Computed values

rev-vdW-DF2 run on clean rutile TiO₂(110), ordered monolayer of the phosphonic acid C11H26NO3P (R-PO(OH)2 → RPO3H* + H*, R = 11-aminoundecyl, H* on a surface anion), 3.49 molecules per nm², 2 per cell (remark: this kind of calculation missed its lab check; sensitive to the slab's thickness; protons moved, so the layer isn't quite the equation's product) finished: adlayer thickness from the outermost atom of the uncoated surface to that of the adsorbates, disregarding hydrogen = 11.3 angstrom
rev-vdW-DF2 run on bare W(110), ordered monolayer of the carboxylic acid C8H8O2 (R-COOH → RCOO* + ½ H2, R = benzyl), 3.54 molecules per nm², 1 per cell (remark: this kind of calculation missed its lab check) finished: adlayer thickness from the outermost atom of the uncoated surface to that of the adsorbates, disregarding hydrogen = 6.5 angstrom
rev-vdW-DF2 run on bare AlN(10-10), ordered monolayer of the phosphonic acid C6H7O3P (R-PO(OH)2 → RPO3H* + H*, R = phenyl, H* on a surface anion), 4.32 molecules per nm², 2 per cell (remark: this kind of calculation missed its lab check; protons moved, so the layer isn't quite the equation's product; the molecules pull a cation off the surface, and may etch it) finished: adlayer thickness from the outermost atom of the uncoated surface to that of the adsorbates, disregarding hydrogen = 7.0 angstrom